DFT results

cubic TiN [Fm-3m, cubic], free-standing wire, 0.59 nm across and running along [100],, 12 atoms per unit cell, composition Ti<sub>6</sub>N<sub>6</sub>, T = 300 K, transport along the wire axis by r2SCAN meta-GGA (remark: not checked against measurements) -> ballistic quantum conductance at ΔE<sub>F</sub> = -0.2 eV 4.06 G₀, ballistic quantum conductance at ΔE<sub>F</sub> = -0.1 eV 4.80 G₀, ballistic quantum conductance at ΔE<sub>F</sub> = +0.1 eV 4.12 G₀, ballistic quantum conductance at ΔE<sub>F</sub> = +0.2 eV 3.29 G₀